Relaxed structures from a DFT study of As on Si's site at the threading edge (a-type) dislocation in SiC (P63mc)

They can include metastable forms and reference structures, such as a clean host or a free molecule. Learned potentials proposed many of the starting structures, and made any amorphous part.

The defect in the dipole's cell (AsC240Si239, charge +1), relaxed in r2SCAN:
480
Lattice="13.9724 -16.1839 0.0157 16.7774 16.1839 -0.0009 0 0 10.0766" pbc="T T T"
Si 3.01 -3.269 0.006
Si 8.905 -3.335 0.008
Si 11.853 -3.203 0.007
Si 9.947 -0.527 0.007
Si 26.501 -0.409 0.012
Si 23.343 -0.3 0.018
Si 4.047 2.11 0.01
Si 7.645 2.096 0.023
Si 9.006 4.911 0.002
Si 21.187 5.2 0.008
Si 16.812 13.046 0.001
Si 4.81 -0.772 0.076
Si 7.116 -0.806 0.111
Si 19.161 -0.256 0.066
C 5.96 -3.473 1.85
C 14.842 -13.966 1.9
C 10.424 -11.256 1.89
C 13.494 -11.277 1.898
C 16.627 -11.311 1.908
C 8.997 -8.6 1.883
C 12.038 -8.609 1.892
C 15.118 -8.589 1.9
C 18.235 -8.564 1.907
C 21.332 -8.542 1.91
C 7.485 -6.013 1.876
C 10.506 -5.969 1.886
C 13.533 -5.907 1.895
C 16.622 -5.843 1.899
C 22.901 -5.763 1.906
C 19.763 -5.725 1.912
C 8.912 -3.372 1.883
C 3.025 -3.264 1.888
C 11.856 -3.229 1.895
C 14.89 -3.167 1.897
C 18.027 -3.05 1.902
C 24.616 -3.083 1.908
C 21.389 -2.946 1.893
C 7.306 -0.766 1.934
C 4.681 -0.679 1.927
C 1.838 -0.493 1.876
C 10.037 -0.549 1.886
C 12.972 -0.459 1.89
C 15.981 -0.393 1.893
C 26.531 -0.416 1.901
C 29.591 -0.445 1.899
C 23.436 -0.317 1.9
C 18.957 -0.113 1.888
C 4.102 2.1 1.897
C 7.5 2.055 1.904
C 10.771 2.21 1.893
C 28.511 2.248 1.893
C 13.874 2.297 1.882
C 25.484 2.299 1.883
C 16.838 2.406 1.864
C 22.58 2.465 1.861
C 19.708 2.606 1.858
C 5.817 4.816 1.894
C 8.975 4.884 1.901
C 12.099 4.971 1.891
C 15.151 5.04 1.882
C 24.189 5.018 1.878
C 18.142 5.123 1.874
C 21.182 5.138 1.881
C 22.725 7.647 1.878
C 10.469 7.668 1.893
C 13.56 7.698 1.888
C 16.605 7.724 1.882
C 19.65 7.694 1.88
C 21.202 10.215 1.875
C 18.177 10.332 1.883
C 12.056 10.384 1.889
C 15.136 10.379 1.886
C 16.819 13.031 1.887
C 13.765 13.061 1.888
Si 13.21 -14.861 2.528
Si 11.92 -12.164 2.526
Si 15.017 -12.184 2.525
Si 10.5 -9.496 2.525
Si 13.566 -9.496 2.526
Si 16.671 -9.493 2.527
Si 19.788 -9.51 2.527
Si 9.002 -6.863 2.523
Si 5.95 -6.818 2.521
Si 12.031 -6.842 2.524
Si 15.097 -6.787 2.525
Si 18.217 -6.713 2.527
Si 21.327 -6.683 2.532
Si 7.457 -4.296 2.515
Si 4.452 -4.248 2.515
Si 10.424 -4.218 2.521
Si 13.413 -4.123 2.523
Si 16.513 -4.035 2.523
Si 26.142 -4.011 2.535
Si 22.975 -3.945 2.548
Si 19.727 -3.849 2.54
Si 5.983 -1.771 2.511
Si 8.733 -1.629 2.52
Si 3.194 -1.502 2.534
Si 11.571 -1.444 2.519
Si 14.558 -1.381 2.511
Si 17.674 -1.256 2.496
Si 24.917 -1.311 2.544
Si 28.005 -1.348 2.533
Si 5.701 0.984 2.473
Si 9.276 1.169 2.505
Si 2.368 1.256 2.506
Si 12.43 1.315 2.511
Si 15.46 1.387 2.502
Si 23.932 1.438 2.531
Si 26.925 1.354 2.528
Si 18.377 1.539 2.458
Si 4.207 3.916 2.502
Si 7.416 3.893 2.501
Si 10.588 4.015 2.51
Si 13.674 4.089 2.512
Si 25.649 4.067 2.523
Si 16.687 4.168 2.506
Si 22.654 4.22 2.528
Si 19.667 4.318 2.501
Si 8.927 6.72 2.517
Si 12.033 6.775 2.517
Si 15.095 6.815 2.517
Si 24.233 6.759 2.522
Si 18.121 6.858 2.518
Si 21.183 6.856 2.521
Si 19.666 9.42 2.521
Si 10.482 9.487 2.519
Si 13.586 9.485 2.518
Si 16.638 9.479 2.52
Si 15.259 12.149 2.519
Si 18.27 12.082 2.522
Si 17.065 14.806 2.517
Si 21.092 1.761 2.616
Si 21.914 -1.27 2.655
C 5.96 -1.861 4.327
C 13.258 -14.867 4.427
C 11.941 -12.172 4.421
C 15.035 -12.188 4.424
C 10.507 -9.505 4.416
C 13.574 -9.503 4.422
C 16.677 -9.495 4.429
C 19.791 -9.524 4.435
C 9.004 -6.875 4.406
C 12.03 -6.854 4.416
C 5.945 -6.829 4.401
C 15.093 -6.794 4.425
C 18.218 -6.718 4.434
C 21.328 -6.694 4.439
C 4.445 -4.278 4.387
C 7.457 -4.328 4.391
C 10.42 -4.244 4.404
C 13.393 -4.138 4.418
C 16.495 -4.045 4.429
C 26.165 -4.02 4.435
C 19.734 -3.833 4.443
C 8.757 -1.704 4.4
C 3.237 -1.525 4.408
C 11.527 -1.472 4.413
C 14.501 -1.408 4.409
C 28.064 -1.36 4.426
C 17.591 -1.312 4.39
C 21.979 -1.285 4.402
C 24.986 -1.311 4.428
C 5.653 1.059 4.417
C 9.256 1.171 4.422
C 2.407 1.259 4.417
C 12.381 1.304 4.417
C 26.974 1.344 4.421
C 15.407 1.375 4.409
C 23.974 1.417 4.41
C 18.294 1.555 4.395
C 21.15 1.661 4.386
C 4.212 3.924 4.412
C 7.409 3.865 4.415
C 10.576 4.003 4.415
C 13.659 4.073 4.413
C 25.662 4.056 4.417
C 16.674 4.159 4.408
C 22.67 4.216 4.406
C 19.651 4.331 4.395
C 8.922 6.705 4.42
C 12.031 6.761 4.417
C 15.094 6.803 4.411
C 18.117 6.849 4.402
C 21.177 6.846 4.399
C 24.237 6.758 4.407
C 19.663 9.407 4.399
C 10.49 9.47 4.423
C 13.596 9.474 4.415
C 16.645 9.47 4.407
C 15.284 12.138 4.411
C 18.288 12.07 4.401
C 17.118 14.789 4.412
C 22.985 -3.978 4.457
Si 14.876 -13.972 5.048
Si 10.443 -11.264 5.046
Si 13.511 -11.284 5.045
Si 16.634 -11.316 5.041
Si 9.003 -8.604 5.044
Si 12.042 -8.618 5.044
Si 15.119 -8.598 5.044
Si 18.236 -8.577 5.046
Si 21.331 -8.557 5.049
Si 7.483 -6.029 5.042
Si 10.5 -5.984 5.043
Si 13.521 -5.92 5.043
Si 16.612 -5.858 5.045
Si 19.765 -5.742 5.045
Si 5.956 -3.519 5.045
Si 8.899 -3.425 5.048
Si 3.05 -3.278 5.035
Si 11.824 -3.247 5.042
Si 14.854 -3.186 5.042
Si 18.005 -3.083 5.048
Si 4.794 -0.698 5.002
Si 12.891 -0.472 5.047
Si 15.854 -0.383 5.049
Si 23.5 -0.351 5.029
Si 26.604 -0.427 5.048
Si 7.488 2.013 5.039
Si 4.104 2.112 5.024
Si 10.741 2.205 5.038
Si 28.551 2.238 5.048
Si 13.824 2.286 5.041
Si 25.524 2.284 5.048
Si 22.623 2.467 5.038
As 19.735 2.563 5.05
Si 5.816 4.802 5.032
Si 8.964 4.861 5.028
Si 12.085 4.96 5.034
Si 15.131 5.035 5.038
Si 24.208 5.025 5.045
Si 21.2 5.14 5.042
Si 22.725 7.643 5.041
Si 10.47 7.653 5.035
Si 13.559 7.691 5.037
Si 16.604 7.723 5.039
Si 19.648 7.693 5.04
Si 21.199 10.204 5.04
Si 18.187 10.328 5.037
Si 12.069 10.376 5.038
Si 15.15 10.374 5.038
Si 16.852 13.024 5.037
Si 13.802 13.055 5.036
Si 22.914 -5.786 5.055
Si 24.648 -3.088 5.051
Si 21.441 -2.942 5.063
Si 7.273 -1.026 5.098
Si 9.959 -0.566 5.063
Si 1.916 -0.502 5.057
Si 29.659 -0.454 5.054
Si 18.663 -0.099 5.117
Si 16.766 2.415 5.056
Si 18.118 5.133 5.05
C 14.864 -13.968 6.942
C 10.437 -11.25 6.931
C 13.503 -11.273 6.935
C 16.626 -11.309 6.937
C 9.005 -8.581 6.924
C 12.04 -8.6 6.931
C 15.116 -8.588 6.937
C 18.235 -8.578 6.945
C 21.333 -8.552 6.948
C 7.486 -5.999 6.916
C 10.497 -5.95 6.925
C 13.523 -5.9 6.933
C 16.617 -5.849 6.942
C 19.755 -5.745 6.946
C 5.955 -3.498 6.906
C 8.873 -3.353 6.914
C 3.042 -3.278 6.905
C 11.818 -3.222 6.926
C 14.864 -3.166 6.932
C 18.009 -3.071 6.942
C 24.601 -3.069 6.949
C 5.134 -0.784 6.876
C 6.773 -0.809 6.888
C 9.805 -0.552 6.94
C 2.037 -0.509 6.939
C 12.868 -0.468 6.931
C 29.68 -0.452 6.942
C 15.905 -0.409 6.925
C 26.602 -0.422 6.938
C 18.942 -0.307 6.895
C 23.555 -0.341 6.913
C 4.105 2.114 6.927
C 7.582 2.088 6.937
C 10.791 2.226 6.934
C 28.54 2.245 6.937
C 13.871 2.293 6.93
C 25.516 2.298 6.933
C 16.859 2.374 6.93
C 22.625 2.545 6.898
C 19.737 2.584 6.949
C 5.828 4.795 6.933
C 8.992 4.898 6.924
C 12.106 4.983 6.927
C 15.159 5.037 6.925
C 18.153 5.125 6.921
C 24.206 5.053 6.922
C 21.18 5.175 6.905
C 10.469 7.677 6.931
C 13.565 7.705 6.927
C 16.611 7.731 6.921
C 19.646 7.713 6.914
C 22.724 7.671 6.916
C 21.197 10.224 6.913
C 18.182 10.34 6.916
C 12.055 10.394 6.931
C 15.146 10.386 6.924
C 16.848 13.034 6.92
C 13.78 13.065 6.925
C 22.884 -5.747 6.956
C 21.318 -2.884 6.965
Si 4.581 -2.491 7.546
Si 22.338 0.839 7.539
Si 13.355 -13.05 7.568
Si 16.519 -13.111 7.57
Si 11.99 -10.371 7.565
Si 15.081 -10.391 7.565
Si 18.227 -10.433 7.567
Si 8.967 -10.315 7.566
Si 7.492 -7.711 7.563
Si 10.523 -7.705 7.564
Si 13.568 -7.693 7.564
Si 16.662 -7.673 7.566
Si 19.777 -7.616 7.567
Si 5.959 -5.181 7.563
Si 8.965 -5.097 7.567
Si 11.969 -5.008 7.562
Si 15.025 -4.969 7.563
Si 18.138 -4.893 7.564
Si 24.489 -4.87 7.569
Si 21.316 -4.785 7.572
Si 7.344 -2.547 7.569
Si 10.247 -2.333 7.564
Si 13.256 -2.26 7.561
Si 16.332 -2.205 7.562
Si 26.257 -2.194 7.568
Si 19.528 -2.09 7.558
Si 23.079 -2.087 7.569
Si 3.757 0.341 7.567
Si 8.087 0.336 7.586
Si 0.561 0.445 7.561
Si 11.227 0.451 7.569
Si 14.28 0.515 7.569
Si 25.161 0.531 7.567
Si 28.21 0.477 7.571
Si 17.269 0.612 7.581
Si 20.125 0.877 7.565
Si 5.835 2.926 7.57
Si 9.119 3.091 7.558
Si 12.268 3.193 7.56
Si 27.073 3.17 7.567
Si 15.302 3.267 7.566
Si 24.133 3.323 7.562
Si 18.227 3.407 7.578
Si 21.216 3.493 7.57
Si 7.385 5.771 7.554
Si 10.515 5.859 7.555
Si 13.605 5.922 7.558
Si 16.631 5.986 7.562
Si 19.658 6.004 7.563
Si 22.721 5.963 7.564
Si 21.19 8.516 7.56
Si 8.904 8.589 7.558
Si 12.017 8.597 7.556
Si 15.093 8.619 7.558
Si 18.14 8.6 7.558
Si 19.729 11.163 7.557
Si 13.633 11.287 7.556
Si 16.703 11.267 7.556
Si 18.425 13.904 7.556
Si 15.381 13.96 7.554
C 8.951 -10.311 9.448
C 7.493 -7.698 9.442
C 5.963 -5.152 9.435
C 8.982 -5.08 9.449
C 4.524 -2.477 9.429
C 7.403 -2.506 9.434
C 3.568 0.369 9.436
C 8.288 0.375 9.442
C 11.344 0.473 9.45
C 17.441 0.613 9.444
C 20.406 0.896 9.439
C 22.04 0.854 9.431
C 15.355 3.278 9.444
C 24.093 3.323 9.435
C 18.288 3.396 9.433
C 21.199 3.53 9.427
C 16.648 5.984 9.444
C 19.661 6.014 9.44
C 22.719 5.975 9.439
C 21.194 8.524 9.441
C 15.092 8.623 9.449
C 18.137 8.604 9.445
C 19.715 11.167 9.446
C 16.686 11.274 9.45
C 18.374 13.914 9.447
C 15.332 13.968 9.45
C 14.434 -15.726 9.46
C 16.489 -13.101 9.473
C 13.316 -13.04 9.463
C 11.974 -10.363 9.458
C 15.07 -10.383 9.467
C 18.227 -10.432 9.474
C 10.523 -7.697 9.452
C 13.568 -7.681 9.461
C 16.666 -7.664 9.467
C 19.776 -7.602 9.475
C 22.877 -7.587 9.476
C 11.986 -4.99 9.457
C 15.044 -4.952 9.461
C 18.151 -4.873 9.468
C 24.475 -4.861 9.471
C 21.315 -4.779 9.476
C 10.3 -2.308 9.452
C 13.311 -2.24 9.457
C 16.386 -2.182 9.462
C 26.207 -2.188 9.469
C 19.578 -2.054 9.481
C 23.026 -2.088 9.474
C 14.388 0.532 9.455
C 25.027 0.546 9.464
C 28.124 0.487 9.463
C 5.841 2.885 9.467
C 9.155 3.107 9.465
C 12.315 3.208 9.456
C 27.032 3.181 9.453
C 7.388 5.774 9.461
C 10.529 5.87 9.459
C 13.623 5.93 9.451
C 12.017 8.604 9.455
C 13.615 11.295 9.452
Si 14.813 -13.963 10.087
Si 13.482 -11.266 10.085
Si 16.61 -11.303 10.088
Si 10.418 -11.241 10.083
Si 8.998 -8.574 10.082
Si 12.035 -8.592 10.083
Si 15.112 -8.581 10.083
Si 18.233 -8.573 10.085
Si 21.332 -8.544 10.088
Si 7.487 -5.976 10.081
Si 10.505 -5.942 10.082
Si 13.533 -5.889 10.081
Si 16.625 -5.839 10.081
Si 19.756 -5.744 10.088
Si 22.885 -5.742 10.084
Si 5.956 -3.434 10.064
Si 14.898 -3.15 10.08
Si 18.041 -3.052 10.079
Si 24.577 -3.057 10.087
Si 21.327 -2.917 10.072
Si 1.906 -0.496 10.069
Si 12.958 -0.45 10.081
Si 16.016 -0.389 10.082
Si 29.595 -0.442 10.089
Si 10.843 2.239 10.079
Si 13.924 2.309 10.074
Si 25.463 2.31 10.08
Si 28.489 2.253 10.084
Si 16.916 2.383 10.065
Si 22.568 2.526 10.066
Si 19.81 2.574 10.065
Si 5.828 4.794 10.071
Si 12.124 4.996 10.076
Si 15.176 5.051 10.074
Si 18.176 5.132 10.074
Si 24.188 5.051 10.078
Si 10.475 7.686 10.074
Si 13.567 7.716 10.075
Si 16.614 7.738 10.076
Si 19.651 7.73 10.079
Si 22.73 7.685 10.079
Si 21.202 10.247 10.078
Si 18.172 10.347 10.078
Si 12.046 10.404 10.073
Si 15.134 10.396 10.075
Si 13.747 13.077 10.075

The defect in the dipole's cell (AsC240Si239, charge +1), relaxed in r2SCAN:
480
Lattice="13.9724 -16.1839 0.0157 16.7774 16.1839 -0.0009 0 0 10.0766" pbc="T T T"
Si 3.012 -3.267 0.007
Si 8.906 -3.333 0.008
Si 11.855 -3.201 0.008
Si 9.948 -0.527 0.007
Si 16.024 -0.387 0.008
Si 26.494 -0.401 0.013
Si 23.332 -0.292 0.02
Si 4.046 2.112 0.011
Si 7.645 2.096 0.023
Si 9.003 4.909 0.001
Si 21.189 5.192 0.008
Si 13.543 7.7 0.011
Si 16.64 7.72 0.013
Si 19.66 7.724 0.004
Si 18.178 10.349 0.005
Si 12.037 10.41 -0.001
Si 15.134 10.425 0.011
Si 13.742 13.089 -0.002
Si 16.813 13.056 0.002
Si 4.81 -0.771 0.076
Si 7.116 -0.804 0.112
Si 19.168 -0.251 0.071
C 5.96 -3.472 1.85
C 19.71 2.604 1.842
C 14.841 -13.964 1.9
C 10.425 -11.253 1.89
C 13.494 -11.275 1.898
C 16.627 -11.31 1.908
C 8.999 -8.596 1.883
C 12.038 -8.607 1.893
C 15.118 -8.587 1.901
C 18.234 -8.563 1.907
C 21.332 -8.542 1.909
C 7.485 -6.011 1.876
C 10.506 -5.965 1.887
C 13.533 -5.905 1.895
C 16.622 -5.842 1.899
C 22.899 -5.761 1.906
C 19.762 -5.726 1.912
C 8.911 -3.369 1.884
C 3.024 -3.263 1.888
C 11.856 -3.226 1.896
C 14.89 -3.166 1.897
C 18.027 -3.051 1.903
C 24.612 -3.08 1.907
C 21.385 -2.947 1.894
C 7.303 -0.763 1.935
C 4.68 -0.679 1.927
C 1.836 -0.492 1.876
C 10.036 -0.548 1.886
C 12.972 -0.458 1.89
C 15.982 -0.392 1.895
C 26.524 -0.413 1.901
C 29.588 -0.443 1.898
C 23.42 -0.312 1.902
C 18.966 -0.124 1.891
C 4.102 2.1 1.897
C 7.501 2.056 1.904
C 10.773 2.211 1.893
C 13.878 2.297 1.883
C 25.482 2.302 1.883
C 28.509 2.251 1.893
C 16.848 2.402 1.864
C 22.586 2.485 1.855
C 5.817 4.816 1.894
C 8.975 4.884 1.901
C 12.1 4.971 1.891
C 15.154 5.038 1.882
C 24.193 5.027 1.876
C 18.146 5.12 1.873
C 21.179 5.137 1.88
C 22.725 7.648 1.878
C 10.468 7.669 1.892
C 13.56 7.698 1.89
C 16.607 7.723 1.885
C 19.651 7.695 1.879
C 21.202 10.217 1.875
C 18.178 10.333 1.884
C 12.053 10.387 1.889
C 15.136 10.38 1.888
C 16.818 13.034 1.887
C 13.762 13.064 1.888
Si 13.207 -14.856 2.528
Si 11.918 -12.161 2.526
Si 15.016 -12.181 2.525
Si 10.5 -9.493 2.525
Si 13.566 -9.494 2.526
Si 16.67 -9.491 2.527
Si 19.786 -9.509 2.526
Si 9.003 -6.861 2.523
Si 5.951 -6.82 2.522
Si 12.032 -6.839 2.525
Si 15.097 -6.784 2.525
Si 18.215 -6.711 2.528
Si 21.324 -6.681 2.532
Si 7.458 -4.296 2.515
Si 4.453 -4.248 2.515
Si 10.425 -4.216 2.522
Si 13.415 -4.12 2.524
Si 16.515 -4.031 2.525
Si 26.135 -4.003 2.534
Si 22.967 -3.938 2.548
Si 19.724 -3.846 2.541
Si 5.981 -1.77 2.511
Si 8.732 -1.626 2.52
Si 3.194 -1.5 2.534
Si 11.573 -1.442 2.52
Si 14.562 -1.378 2.513
Si 17.681 -1.251 2.501
Si 24.901 -1.302 2.544
Si 27.999 -1.34 2.532
Si 5.704 0.982 2.472
Si 9.28 1.17 2.505
Si 2.368 1.259 2.506
Si 12.436 1.314 2.511
Si 15.472 1.386 2.506
Si 23.921 1.446 2.534
Si 26.919 1.359 2.528
Si 18.395 1.533 2.481
Si 4.206 3.917 2.502
Si 7.415 3.893 2.501
Si 10.587 4.012 2.51
Si 13.678 4.083 2.512
Si 25.647 4.07 2.523
Si 16.696 4.159 2.508
Si 22.659 4.228 2.529
Si 19.67 4.303 2.525
Si 8.923 6.719 2.516
Si 12.026 6.77 2.514
Si 15.098 6.806 2.512
Si 18.131 6.846 2.517
Si 21.186 6.848 2.523
Si 24.235 6.762 2.522
Si 19.67 9.418 2.521
Si 10.475 9.49 2.518
Si 13.58 9.488 2.513
Si 16.643 9.479 2.515
Si 18.272 12.086 2.521
Si 15.257 12.16 2.516
Si 17.063 14.812 2.516
Si 21.101 1.82 2.647
Si 21.883 -1.257 2.659
C 5.959 -1.86 4.328
C 13.257 -14.865 4.427
C 11.941 -12.17 4.421
C 15.035 -12.186 4.424
C 10.507 -9.503 4.416
C 13.575 -9.5 4.422
C 16.677 -9.494 4.429
C 19.791 -9.523 4.435
C 9.004 -6.872 4.406
C 12.031 -6.851 4.416
C 5.945 -6.83 4.402
C 15.094 -6.792 4.425
C 18.218 -6.716 4.435
C 21.328 -6.694 4.439
C 4.444 -4.277 4.388
C 7.457 -4.327 4.391
C 10.421 -4.241 4.405
C 13.394 -4.135 4.419
C 16.497 -4.041 4.43
C 26.162 -4.017 4.435
C 19.735 -3.833 4.444
C 8.757 -1.703 4.4
C 3.236 -1.523 4.408
C 11.529 -1.469 4.414
C 14.506 -1.404 4.411
C 28.06 -1.357 4.425
C 17.604 -1.303 4.396
C 21.97 -1.285 4.406
C 24.979 -1.308 4.428
C 5.652 1.06 4.417
C 9.257 1.173 4.422
C 2.406 1.261 4.417
C 12.383 1.306 4.417
C 26.972 1.346 4.421
C 15.409 1.379 4.411
C 23.973 1.421 4.412
C 18.311 1.575 4.393
C 21.125 1.68 4.385
C 4.211 3.925 4.412
C 7.409 3.866 4.415
C 10.576 4.004 4.414
C 13.659 4.073 4.413
C 25.663 4.059 4.416
C 16.674 4.16 4.407
C 22.673 4.219 4.404
C 19.653 4.286 4.401
C 8.922 6.705 4.419
C 12.028 6.76 4.415
C 15.094 6.803 4.409
C 18.122 6.842 4.402
C 21.178 6.84 4.4
C 24.239 6.76 4.407
C 19.663 9.406 4.399
C 10.489 9.47 4.422
C 13.594 9.476 4.413
C 16.646 9.47 4.405
C 15.283 12.144 4.41
C 18.287 12.072 4.401
C 17.116 14.792 4.412
C 22.984 -3.979 4.456
Si 14.874 -13.969 5.048
Si 10.44 -11.263 5.045
Si 13.509 -11.282 5.045
Si 16.633 -11.314 5.041
Si 9.003 -8.603 5.044
Si 12.042 -8.616 5.044
Si 15.118 -8.594 5.044
Si 18.234 -8.573 5.046
Si 21.328 -8.554 5.047
Si 7.483 -6.03 5.042
Si 10.501 -5.982 5.044
Si 13.522 -5.917 5.044
Si 16.612 -5.852 5.046
Si 19.763 -5.736 5.045
Si 5.957 -3.518 5.046
Si 8.9 -3.425 5.048
Si 3.052 -3.275 5.034
Si 11.825 -3.245 5.042
Si 14.856 -3.181 5.043
Si 18.007 -3.071 5.049
Si 24.639 -3.081 5.049
Si 4.795 -0.695 5.002
Si 12.898 -0.473 5.046
Si 15.871 -0.382 5.046
Si 26.596 -0.421 5.046
Si 23.488 -0.343 5.027
Si 7.491 2.013 5.039
Si 4.104 2.114 5.024
Si 10.745 2.202 5.037
Si 28.547 2.242 5.048
Si 13.834 2.281 5.04
Si 25.516 2.287 5.048
Si 16.795 2.407 5.048
Si 19.731 2.55 5.036
Si 22.597 2.461 5.031
Si 5.816 4.804 5.031
Si 8.963 4.86 5.027
Si 12.087 4.953 5.031
Si 15.14 5.024 5.034
Si 24.203 5.024 5.044
Si 18.145 5.106 5.039
Si 21.18 5.115 5.032
Si 22.724 7.637 5.04
Si 10.464 7.654 5.031
Si 13.555 7.687 5.003
Si 16.615 7.713 5.006
Si 19.656 7.686 5.035
Si 21.203 10.203 5.039
Si 18.194 10.329 5.033
Si 12.061 10.381 5.033
Si 15.149 10.381 5.004
Si 16.855 13.031 5.034
Si 13.795 13.063 5.032
Si 22.909 -5.782 5.054
Si 21.438 -2.937 5.064
Si 7.274 -1.027 5.099
Si 9.962 -0.566 5.063
Si 1.916 -0.498 5.057
Si 29.655 -0.449 5.053
Si 18.676 -0.059 5.105
C 14.863 -13.966 6.942
C 13.502 -11.271 6.935
C 16.626 -11.307 6.937
C 10.438 -11.248 6.931
C 9.006 -8.579 6.923
C 12.04 -8.597 6.931
C 15.117 -8.586 6.937
C 18.234 -8.576 6.945
C 21.332 -8.552 6.947
C 7.486 -5.998 6.916
C 10.497 -5.947 6.925
C 13.524 -5.898 6.934
C 16.617 -5.847 6.942
C 19.754 -5.743 6.946
C 5.955 -3.498 6.907
C 8.873 -3.352 6.914
C 3.041 -3.276 6.905
C 11.818 -3.22 6.926
C 14.865 -3.164 6.933
C 18.009 -3.068 6.944
C 24.599 -3.066 6.948
C 5.134 -0.781 6.876
C 6.774 -0.808 6.889
C 9.806 -0.551 6.94
C 2.036 -0.505 6.939
C 12.87 -0.467 6.931
C 15.908 -0.408 6.925
C 26.599 -0.419 6.937
C 29.677 -0.449 6.942
C 18.943 -0.303 6.89
C 23.552 -0.339 6.912
C 4.105 2.116 6.927
C 7.582 2.088 6.936
C 10.791 2.227 6.933
C 28.539 2.247 6.937
C 13.872 2.294 6.93
C 25.516 2.3 6.933
C 16.86 2.373 6.928
C 22.628 2.548 6.895
C 19.738 2.586 6.898
C 5.828 4.796 6.932
C 8.991 4.898 6.923
C 12.103 4.981 6.924
C 15.16 5.035 6.924
C 18.158 5.124 6.916
C 24.207 5.056 6.921
C 21.181 5.176 6.9
C 10.466 7.676 6.928
C 13.531 7.685 6.91
C 16.643 7.712 6.906
C 19.65 7.71 6.912
C 22.725 7.671 6.915
C 21.198 10.225 6.913
C 18.182 10.341 6.916
C 12.053 10.396 6.931
C 15.142 10.427 6.908
C 16.847 13.04 6.918
C 13.779 13.07 6.923
C 22.882 -5.746 6.955
C 21.318 -2.883 6.965
Si 4.583 -2.489 7.546
Si 22.33 0.846 7.535
Si 20.118 0.904 7.545
Si 21.196 3.48 7.548
Si 16.519 -13.108 7.57
Si 13.353 -13.047 7.568
Si 11.989 -10.369 7.565
Si 15.08 -10.389 7.566
Si 18.225 -10.431 7.567
Si 8.965 -10.313 7.565
Si 7.493 -7.712 7.563
Si 10.523 -7.703 7.564
Si 13.567 -7.69 7.564
Si 16.661 -7.67 7.566
Si 19.774 -7.612 7.567
Si 22.868 -7.591 7.573
Si 5.961 -5.18 7.564
Si 8.966 -5.097 7.567
Si 11.97 -5.006 7.563
Si 15.026 -4.966 7.564
Si 18.137 -4.887 7.565
Si 24.478 -4.862 7.569
Si 21.312 -4.778 7.572
Si 7.345 -2.546 7.569
Si 10.249 -2.332 7.564
Si 13.259 -2.259 7.561
Si 16.334 -2.201 7.562
Si 26.248 -2.185 7.567
Si 19.523 -2.075 7.556
Si 23.072 -2.079 7.569
Si 3.758 0.344 7.567
Si 8.089 0.336 7.586
Si 11.231 0.448 7.569
Si 0.56 0.45 7.561
Si 14.288 0.512 7.568
Si 25.152 0.536 7.566
Si 28.205 0.482 7.571
Si 17.28 0.611 7.578
Si 5.836 2.927 7.57
Si 9.12 3.089 7.558
Si 12.272 3.184 7.56
Si 27.069 3.172 7.567
Si 15.313 3.253 7.566
Si 24.127 3.324 7.56
Si 18.252 3.39 7.56
Si 7.383 5.772 7.554
Si 10.512 5.856 7.556
Si 13.605 5.888 7.563
Si 16.645 5.95 7.566
Si 19.665 5.994 7.56
Si 22.718 5.957 7.561
Si 21.197 8.514 7.56
Si 11.987 8.607 7.561
As 15.093 8.618 7.554
Si 18.172 8.606 7.564
Si 19.737 11.167 7.558
Si 13.608 11.311 7.561
Si 16.727 11.289 7.562
Si 18.429 13.911 7.556
Si 15.38 13.97 7.555
C 8.952 -10.308 9.447
C 7.493 -7.696 9.442
C 5.963 -5.15 9.435
C 8.982 -5.078 9.449
C 4.524 -2.476 9.429
C 7.402 -2.504 9.434
C 3.566 0.37 9.435
C 8.288 0.376 9.442
C 11.345 0.474 9.449
C 17.443 0.614 9.444
C 20.405 0.896 9.429
C 22.036 0.857 9.428
C 15.358 3.277 9.444
C 24.092 3.327 9.433
C 18.289 3.396 9.424
C 21.197 3.531 9.415
C 16.65 5.982 9.443
C 19.662 6.015 9.438
C 22.718 5.976 9.438
C 21.195 8.526 9.441
C 18.139 8.606 9.445
C 19.715 11.169 9.446
C 16.688 11.277 9.45
C 18.374 13.916 9.446
C 15.331 13.97 9.449
C 14.433 -15.724 9.46
C 16.489 -13.1 9.473
C 13.316 -13.038 9.463
C 11.974 -10.36 9.457
C 15.07 -10.381 9.467
C 18.227 -10.431 9.474
C 10.524 -7.695 9.452
C 13.569 -7.679 9.461
C 16.666 -7.662 9.468
C 19.775 -7.601 9.474
C 22.875 -7.587 9.475
C 11.986 -4.988 9.457
C 15.044 -4.95 9.462
C 18.151 -4.872 9.468
C 24.473 -4.859 9.47
C 21.314 -4.779 9.477
C 10.301 -2.306 9.453
C 13.312 -2.239 9.458
C 16.388 -2.18 9.463
C 26.204 -2.185 9.468
C 19.579 -2.053 9.48
C 23.022 -2.086 9.474
C 14.39 0.532 9.455
C 25.023 0.549 9.464
C 28.121 0.489 9.463
C 5.841 2.886 9.467
C 9.156 3.107 9.465
C 12.317 3.208 9.455
C 27.03 3.184 9.453
C 7.387 5.775 9.461
C 10.529 5.87 9.458
C 13.624 5.929 9.451
C 12.015 8.606 9.454
C 15.093 8.624 9.489
C 13.612 11.297 9.451
Si 14.812 -13.959 10.087
Si 13.481 -11.263 10.085
Si 16.609 -11.301 10.088
Si 10.417 -11.238 10.083
Si 8.999 -8.572 10.082
Si 12.035 -8.59 10.083
Si 15.112 -8.578 10.084
Si 18.232 -8.571 10.085
Si 21.328 -8.544 10.088
Si 7.488 -5.976 10.081
Si 10.506 -5.94 10.082
Si 13.534 -5.886 10.082
Si 16.626 -5.835 10.081
Si 19.753 -5.742 10.088
Si 22.879 -5.739 10.085
Si 5.957 -3.433 10.065
Si 14.901 -3.147 10.081
Si 18.044 -3.047 10.081
Si 24.569 -3.049 10.087
Si 21.32 -2.911 10.073
Si 1.906 -0.491 10.069
Si 12.962 -0.449 10.082
Si 29.593 -0.434 10.089
Si 10.845 2.237 10.079
Si 13.93 2.305 10.075
Si 25.458 2.314 10.08
Si 28.486 2.258 10.085
Si 16.928 2.38 10.066
Si 22.563 2.532 10.063
Si 19.814 2.571 10.059
Si 5.825 4.795 10.071
Si 12.12 4.989 10.076
Si 15.182 5.041 10.077
Si 18.186 5.119 10.075
Si 24.188 5.053 10.077
Si 10.465 7.684 10.075
Si 22.732 7.682 10.08
Si 21.206 10.246 10.079
